| Crystal | Case | Theory | Remark | Work function with the adsorbate [eV] |
|---|---|---|---|---|
| Ru(0001), with a quarter layer of O in hcp hollows (2×2) | reacted GaEt3 (split into C4H10Ga (on Ru) and C2H5 (on Ru)), coverage 0.99 per nm² | r2SCAN on r2SCAN+rVV10 geometries | other products may be lower | 4.40 |